Calculated properties

compound; symmetry; system; functional; remark; result
zinc-blende InAs; F-43m; B on As's site, charge -2, no free-carrier scattering, 1e20 defects/cm³; PBEsol (partly with r²SCAN force constants) + T-matrix and Boltzmann transport; "the same calculation in r2SCAN missed its lab check on dopants that give free carriers; the defect's scattering is probably a little low; the host's gap nearly or wholly closes in this functional"; "avg. phonon-defect scattering rate (ΔIFC only, f = 0.5 THz) 0.041 ns⁻¹; avg. phonon-defect scattering rate (ΔIFC only, f = 1 THz) 1.8 ns⁻¹; avg. phonon-defect scattering rate (ΔIFC only, f = 1.5 THz) 39 ns⁻¹; avg. phonon-defect scattering rate (ΔIFC only, f = 2 THz) 51 ns⁻¹"
gas-phase reaction SiH3(OAc) → SiH3 + OAc; -; -; PBE0-D3(BJ); not checked against measurements; "bond dissociation enthalpy (BDE) at 298 K 446.7 kJ/mol; reaction entropy at 298 K and 1 bar 173 J/(mol K)"
clean (0001) surface of ruthenium; -; "reaction HfCp(NMe2)3 → C11H22HfN3* + H* (by C-H scission; HfCp(NMe2)3 = (cyclopentadienyl)tris(dimethylamido)hafnium) at a full inhibitor layer of butanethiol (bound by BuSH → C4H9S* + ½ H2; 5.7 per nm²), less one molecule per cell,, 1.57 nm² supercell"; r²SCAN+rVV10; an unconfirmed saddle; "reacting C···H separation at the transition state 2.00 Å; reacting H···Ru separation at the transition state 1.74 Å; reacting C···Ru separation at the transition state 3.68 Å"
chlorine-passivated germanium (001) surface with 2×1 periodicity; -; "reaction H2(g) + Cl* → H* + HCl(g) (exchange with a surface group; the two bonds swap partners) at a surface Sn atom next to Ge, 2.56 nm² surface cell"; ωB97M-V//r²SCAN+rVV10; not checked against measurements; "activation barrier relative to the adsorbed state 1.94 eV; transition-state energy relative to the separated reactants 1.88 eV; E_b,rev referenced to the adsorbed products 1.48 eV; overall kinetic barrier for reaction and desorption (largest cumulative climb between any state and a later one) 1.94 eV"
oxygen vacancy near the a-HfO2/a-Al2O3 interface; -; 5.0 Å into the amorphous Al2O3 from interface 1, total charge 0, reaction: the O vacancy + H2 → 2 H on its cations; HISS + transition-state theory with a kT/h prefactor; "one path at one site in one model; may include a change elsewhere in the stack; not checked against measurements"; "log10 of the ZPE-corrected forward rate constant in s⁻¹ at 125 °C 9.8; log10 of the ZPE-corrected forward rate constant in s⁻¹ at 400 °C 11.3; log10 of the ZPE-corrected reverse rate constant in s⁻¹ at 125 °C -31.3; log10 of the ZPE-corrected reverse rate constant in s⁻¹ at 400 °C -13.0"
SiO2 layer on Si0.75Ge0.25(001) strained to match silicon in-plane; -; Si dangling bond (backed by two Si and one Ge, a model of the Pb1 centre) near the interface, d_int = 1.0 Å (in Si0.75Ge0.25, from interface #1); HSE06; "one site in one model; this method failed its lab check on Si and SiC"; "energy of the 0/-1 transition level relative to the valence-band edge of Si0.75Ge0.25 0.79 eV; trap depth below the Si0.75Ge0.25 conduction band edge, 0/-1 transition 0.13 eV; thermodynamic charge-state transition energy (0/-1) measured from the valence band top of amorphous SiO2 4.53 eV; thermodynamic transition level (0/-1), energy below the conduction band minimum of amorphous SiO2 2.94 eV"
4H-SiC; -; complex formed by a substitutional tin impurity at the silicon site and the silicon vacancy, in the lowest-lying minimum on its diffusion path; HSE06; "a rival form or path lies close; the supercell may bias an open shell's anisotropy; not checked against measurements"; "P_min (q = 0), lowest principal value of the elastic dipole tensor P_ij (P > 0 for expansion) -17.7 eV; intermediate eigenvalue of the elastic dipole tensor in charge state 0 (positive for lattice expansion) 0.9 eV; elastic dipole tensor, max. principal value (q = 0, > 0 for expansion) 12.1 eV"
fluorinated monoclinic HfO2(-111) surface at a F coverage of 18.3 nm⁻²; -; reaction Hf(OCH3)2* + 2 F* → Hf vacancy + HfF2(OCH3)2(g) at a top Hf atom (originally bonded to already come out onto the surface, 6.3 Å from its site, and has 6 F), on a reconstructed surface, cell area 1.31 nm²; rev-vdW-DF2//r²SCAN+rVV10; "not checked against measurements; includes a rearrangement of the surface; the surface has many rebuilt forms, and lower ones may exist; the surface is metastable, as it has a lower form"; E_des(etch product) 2.55 eV
amorphous InGaZnO4 of low density (5.24 g/cm³); -; "O atom (bonded to 1 In and 2 Zn; to 1 In, 1 Ga and 1 Zn without the defect; 2.51 Å from the defect) at an O vacancy (charge +2; the missing O was bonded to 1 In and 3 Zn; nearest metals In at 2.2 Å, Zn at 2.3 Å, Zn at 2.4 Å, Zn at 2.5 Å and Ga at 3.6 Å)"; HSE06 on r²SCAN geometries; "such values missed their lab check; a learned potential made the glass; includes a lasting rearrangement of the glass"; ¹⁷O C_Q 6.72 MHz
amorphous In-Ga-Zn-O (In:Ga:Zn = 10:1:1); -; "O atom (bonded to 4 In; 3.80 Å from the defect) at interstitial H (charge +1; as a hydroxyl; nearest metals Zn at 2.2 Å, In at 2.5 Å, In at 2.6 Å, In at 2.7 Å and In at 2.9 Å)"; r²SCAN; "such values missed their lab check; a learned potential made the glass"; "¹⁷O C_Q 1.96 MHz; asymmetry parameter η of the electric field gradient tensor 0.45"
(111) SrTiO3/SrHfO3 perovskite SL; -; P21/c symmetry, 1/3 cation layers per period, zero-stress geometry, a ≤ b ≤ c in pseudocubic notation, single-domain state at constant strain and 0 K; r²SCAN+rVV10 with PBEsol's Born charges and ε∞; "not checked against measurements; omits the quantum motion that keeps real SrTiO3 non-polar"; "out-of-plane dielectric constant between fields of ±1 MV/cm 35.8; electric-field-induced polarisation along the stacking direction at 1 MV/cm 3.08 μC/cm²; volumetric energy density on charging to 1 MV cm⁻¹ perpendicular to the layer planes 1.54 J/cm³"
amorphous Al2O3 film on amorphous InGa3Zn2O8; -; "O atom (bonded to 4 Al at 1.87 to 2.25 Å; 2.5 Å into the amorphous Al2O3 from the interface) in a stack"; PBEsol ΔSCF on HSE06 geometries; "atoms' shifts narrowly missed their lab check; one small model of the interface; includes this model's interface dipole"; "O 1s binding energy shift relative to the average inside the amorphous InGa3Zn2O8 1.10 eV; initial-state O 1s CLS (vs. a-InGa3Zn2O8 interior average) 0.26 eV; ΔBE(O 1s) from final-state screening (vs. a-InGa3Zn2O8 interior average) 0.84 eV"
acetic acid adsorbed on fluorinated wurtzite ZnO(10-10), with 11.9 F per nm²; -; molecular adsorbate, areal density 0.75 nm⁻²; r²SCAN+rVV10; "not checked against measurements; the surface is metastable, as it has a lower form"; E_ad (negative values indicate attraction to the surface) -1.43 eV
single Cu atom adsorbed on a pseudomorphic Ru single layer on Cu(111); -; -; transition-state theory on PBEsol; "not checked against measurements; the adatom is metastable, as it's lower once it enters or rearranges the surface; a lower route may have been missed; the adatom is partly embedded, or the surface buckles under it; the added element's arrangement is assumed; the prefactor is assumed, and may be tenfold off"; "single-path hopping rate in the most favorable direction at 25 °C 1.1e+07 s⁻¹; single-path hopping rate in the most favorable direction at 100 °C 2e+08 s⁻¹; single-path hopping rate in the most favorable direction at 250 °C 5.8e+09 s⁻¹; single-path hopping rate in the most favorable direction at 400 °C 4e+10 s⁻¹"
diamond cubic Si; Fd-3m; Al on Si's site next to Al on Si's site, in its lowest form at each charge; DD-r²SCAN; -; "charge-state transition level (0/−) referenced to the VBM 0.40 eV; rate of change with pressure of E_T − E_V for the (0/-1) level -5 meV/GPa; pressure coefficient of E_C − ε(0/-1) -12 meV/GPa"
polar Pca2₁ ZrO2 containing Ga on 6.25% of cation sites together with compensating O-site vacancies on 1.56% of O sites; -; one Zr30Ga2O63 quasi-random supercell as a single-domain (001) film, equibiaxial strain of +1%, Voigt axes set with 1 on the long axis and 3 on the polarization vector counted from the fluorite structure; PBEsol; not checked against measurements; "C44 66 GPa; C55 50 GPa; C66 84 GPa"
CO adsorbate layer on the Si termination of TiSi(210) (axis convention b < c < a); -; surface cell area 0.97 nm²; rev-vdW-DF2; -; "work function of the adsorbate-covered surface at 1.0 per nm² 4.84 eV; average net Bader charge on each adsorbate at 1.0 nm^-2 -0.98 e; work function of the adsorbate-covered surface at 2.1 per nm² 5.07 eV; average net Bader charge on each adsorbate at 2.1 nm^-2 -0.96 e; work function of the adsorbate-covered surface at 4.1 per nm² 5.43 eV; average net Bader charge on each adsorbate at 4.1 nm^-2 -0.46 e"
dissociation of adsorbed SiHI2 into adsorbed SiHI and an adsorbed I atom on Si-terminated PtSi(011) (axes b < a < c); -; -; harmonic transition-state theory on optB88-vdW//rev-vdW-DF2; "the same calculation in rev-vdW-DF2 missed its lab check on barriers; the saddle has no imaginary mode on a rigid slab"; "log10 of the forward rate coefficient in s⁻¹ at 200 °C 10.4; log10 of the forward rate coefficient in s⁻¹ at 300 °C 10.8; log10 of the forward rate coefficient in s⁻¹ at 400 °C 11.0; log10 of the reverse rate constant in s⁻¹ at 300 °C, per site at unit coverages 7.3"
neutral Li atom interacting with a neutral Pb atom in vacuum; -; in the lowest electronic state located; scalar-relativistic r²SCAN; -; "E(next) − E(lowest) for the electron configurations found at R = 1.3 Å 0.20 eV; E(next) − E(lowest) for the electron configurations found at R = 1.5 Å 0.26 eV; E(next) − E(lowest) for the electron configurations found at R = 1.6 Å 0.54 eV; E(next) − E(lowest) for the electron configurations found at R = 2.2 Å 0.96 eV"
the reaction Al(N(CH3)2)(acac)* → Al(acac)* + N(CH3)2* on Al/Ir-terminated IrAl(110); -; acac: acetylacetonate; RPBE//rev-vdW-DF2; -; E_a from the adsorbed reactant 1.25 eV
a 6-atom Ru cluster on monolayer MoS2; -; lowest form found, unreacted with the surface; r²SCAN+rVV10; "this method missed its lab check; its magnetic state differs between methods"; "E_b/n relative to isolated adatoms (positive = attractive) 1.30 eV; detachment energy of one atom to an isolated adatom 1.94 eV; formation energy per atom relative to the bulk metal 2.53 eV; binding energy per atom relative to free atoms (positive = bound) 4.14 eV; energy required to break up into separate 3- and 3-atom clusters on the surface 2.84 eV"
surface reaction H2O_ads → OH_ads + H_ads on single-crystal Rh(111); -; -; harmonic transition-state theory on RPBE//rev-vdW-DF2; -; "log10 of the forward rate coefficient in s⁻¹ at 200 °C 3.5; log10 of the forward rate coefficient in s⁻¹ at 300 °C 5.0; log10 of the forward rate coefficient in s⁻¹ at 400 °C 6.1; log10 of the reverse rate constant in s⁻¹ at 300 °C, per site at unit coverages 7.3; log₁₀ of the surface reaction probability per collision from the gas phase at 300 °C -9.6"
hydroxylated α-cristobalite SiO2(101) (single silanols, 4.9 OH/nm²); -; intact adsorbed ZrI4, surface coverage 0.61 nm⁻²; r²SCAN on r²SCAN+rVV10 geometries; -; change in the vacuum energy level from the adsorbate-free to the adsorbate-covered surface 0.38 eV
polar orthorhombic (space group No. 29) ZrO2 co-substituted with Gd (6.25% of cation sites) and Sc (6.25% of cation sites) plus compensating O-site vacancies (3.12% of O sites); -; zero external stress, one Zr28Gd2Sc2O62 SQS supercell, one domain, index 1 for the long axis and 3 for the polar axis, pointing along P relative to fluorite; r²SCAN; "not checked against measurements; a more distorted form of the stress-free polar phase is lower"; "piezoelectric coefficient e33 -1.02 C m⁻²; piezoelectric coefficient e31 -0.88 C m⁻²; piezoelectric coefficient e32 -1.60 C m⁻²; piezoelectric coefficient e15 -0.07 C m⁻²; piezoelectric coefficient e24 0.72 C m⁻²"
the third transition state in the aqueous cleavage of the Si-Ge bond of Si(GeH3)3-GeH3 (a cluster model of SiGe) by HF2⁻; -; "3 further explicit waters, etchant at 1 mol/L, associative path; at this point: H transfer"; B3LYP-D4/C-PCM; -; "Si–Ge_LG distance (LG: leaving group) 3.915 Å; absolute value of the imaginary frequency 754 cm⁻¹"
m-phase (P21/c) ZrO2(001) capacitor with W(110) top and bottom electrodes shorted together; -; 8 cation planes thick, clamped to the polar phase's lattice, twofold axis a along the polar phase's long axis, bcc W strained to fit the film, abrupt single-domain model; PBEsol with a finer k-mesh on r²SCAN+rVV10 geometries; not checked against measurements; relative energy (same capacitor with a polar film = 0) -18 meV per formula unit
one added water molecule (whole or as two hydroxyls) in amorphous Ga-Zn oxide (Ga:Zn = 1:5); -; at a site beside a void where it rests at charge 0 as two hydroxyls, with O bonded to Ga at 1.90 Å, Zn at 2.01 Å, Zn at 2.10 Å, and O bonded to Zn at 1.95 Å, Zn at 2.06 Å, Fermi level at the conduction band minimum, against water vapour; HSE06; "a learned potential made the glass; not checked against measurements, and a related check on crystals missed; without dispersion; one site in one model"; formation energy of the defect in the 0 charge state -1.34 eV
RuAl; Pm-3m; (401) surface, unreconstructed, vicinal to Al-ended (100), lowest-energy edge termination in PBEsol at midway chemical potentials, whose least coordinated atom is Al with 6 neighbours, with 0.5 more Al atoms per period than the crystal and its terraces would have; LDA on rescaled PBEsol geometries; not checked against measurements; vacuum work function 3.81 eV
monoclinic Ga2O3; -; substitutional nitrogen impurity at the oxygen site, charge +2, spin 1/2, on the O site with 3 Ga at a mean 1.91 Å, about C1 symmetry, nucleus: O with 3 Ga at 1.82 to 1.94 Å, 2.84 Å from the atom with the most spin; HSE06; -; "smallest-magnitude principal value of the ¹⁷O hyperfine tensor -2.79 MHz; ¹⁷O principal hyperfine coupling constant (middle by magnitude) -2.85 MHz; ¹⁷O HFC principal value A_ii (greatest in magnitude) -13.0 MHz; A_iso^core(¹⁷O) 2.49 MHz"
Ti substituted for Si at the (211) twin boundary of C11b-type WSi2; -; solute coverage of one atom per 0.85 nm²; r²SCAN; not checked against measurements; "change in ideal work of separation per segregant atom, Rice-Wang thermodynamic model, segregant at its most favourable site on either fracture surface (negative if embrittling) 1.06 eV; Δ(2γ_int), solute at its most stable site on either fracture surface 0.20 J/m²; E(solute at its most stable site on either fracture surface) − E(solute substituted in bulk WSi2) -1.40 eV"
sublimation 1/2 Ga2(C4H7O2)2(Et)4(s) → GaC8H17O2(g) (C4H7O2 has SMILES CC(=O)C(C)[O-]); -; hypothetical molecular crystal built by substitution in the Al analogue's structure, P-1, 2 f.u. in the primitive cell, crystallographic disorder replaced by an ordered arrangement; rev-vdW-DF2; "this method missed its lab check on differences between like compounds; this functional's sublimation energies depend on the pseudopotentials"; "static sublimation energy without vibrational contributions 117.2 kJ/mol; enthalpy of sublimation at 298 K, estimated as the static sublimation energy minus 2RT 112.2 kJ/mol"
the reaction SiH3SiH2SiH2* → SiH2SiH2* + SiH3* on Si/Ti-terminated C54-TiSi2(131) (axes a < b < c); -; -; harmonic transition-state theory on optB88-vdW//rev-vdW-DF2; "the same calculation in rev-vdW-DF2 missed its lab check on barriers; the path may not begin at the reactant's pose"; log10 of the reverse rate constant in s⁻¹ at 300 °C, per site at unit coverages 3.8